1. a free-standing (111) film of 10 cation layers cut from polar orthorhombic (Pca21) HfO2, polar axis c, with 4 H2O taken up on each face and 1 × (H⁺ taken off on the positive face and H⁺ added on the negative face) per 45 Å² cell: r2SCAN+rVV10 (remark: not checked against measurements) surface stress component parallel to the 7.11 Å lattice vector (positive = tensile) 0.98 N/m, transverse surface stress (90° to the 7.11 Å cell axis, tensile > 0) 0.89 N/m, absolute in-plane shear surface stress parallel to the 7.11 Å cell edge 0.03 N/m